{"formula": "MgCdZnSe3", "sg": "R3m", "xc": "GGA-PBEsol", "volume [Å³/atom]": 26}
{"formula": "LaHfN2I", "sg": "P21/m", "case": "at 2 GPa", "xc": "r²SCAN", "volume [Å³/atom]": 23}